Computed values

nickel monoaluminide/zinc telluride (110) by r²SCAN with HSE06 band edges (remark: this method failed a lab check: a barrier's change between two contacts on one III–V crystal; this method failed a lab check: a barrier's change between two nitrides or other such compounds on Si or Ge) -> electron barrier 1.12 eV, hole barrier 0.84 eV
TiGa3 on SiGe(110) by r²SCAN with HSE06 band edges (remark: this method failed its lab check) -> electron barrier 0.73 eV, hole barrier 0.31 eV
yttrium/InAlP2(110) by r²SCAN with HSE06 band edges (remark: this method failed a lab check: a barrier's change between two contacts on one III–V crystal; this method failed a lab check: a barrier's change between two nitrides or other such compounds on Si or Ge) -> electron barrier 1.02 eV, hole barrier 1.22 eV
BaO2H2(10-1) with a titanium digermanide (111) overlayer by r²SCAN+rVV10 with HSE06 band edges (remark: this method failed a lab check: a barrier's change between two metals on one substrate) -> electron barrier 2.66 eV, hole barrier 3.82 eV
Zr2Rh on ZnO(10-10) by r²SCAN with HSE06 band edges (remark: this method failed its lab check) -> electron barrier -0.22 eV, hole barrier 2.72 eV
a-B0.9Ga0.1O1.5 on top of gallium nitride by r²SCAN with hybrid band edges (remark: a learned potential made the glass; this method failed a lab check: barrier for electrons) -> electron barrier 4.288 eV
SrN6(001) with a Hf3AlN(001) overlayer by r²SCAN+rVV10 with HSE06 band edges (remark: this method failed a lab check: a barrier's change between two metals on one substrate) -> electron barrier 1.77 eV, hole barrier 3.14 eV
P42/nmc Nb4O5(100) on Amm2 BaTiO3(010) by r²SCAN+rVV10 with HSE06 band edges (remark: this method failed a lab check: a barrier's change between two metals on one substrate) -> electron barrier 0.14 eV, hole barrier 3.37 eV